Calculated properties

Al on the Si site at the (011) twin boundary in MnP-type NiSi, solute coverage 3.01 atoms/nm²; r2SCAN (remark: the solute's site lies off the boundary plane); shortest Al-Ni distance 2.38 Å; shortest Al-Si distance 2.64 Å; Bader charge of the Al solute 1.97 e; expansion normal to the boundary, relative to the clean one 0.04 Å